Computed values

| Formula | Symmetry | Case | Method | Remark | Substitutional energy [eV] |
|---|---|---|---|---|---|
| Al₅AsPSb₃ | R3m, #160 | germanium incorporated on the aluminum sublattice (next to 3 P and 1 Sb), on 1 of 20 sublattice sites | r²SCAN+rVV10 | - | 1.68 |
| Nb | Im-3m | Cr substituting for Nb, 1 in 32 | SevenNet-l3i5 (machine-learned potential) | - | 0.67 |
| Ca₃Pt₇Zn₂ | C2/m, #12 | cadmium incorporated on the zinc sublattice, on 1 of 6 sublattice sites | r2SCAN meta-GGA | - | 0.84 |
| Ba₂LaO₆Ru | P1̄, #2 | rubidium incorporated on the barium sublattice, on 1 of 6 sublattice sites | DFT (PBEsol) | not the ground state | 3.19 |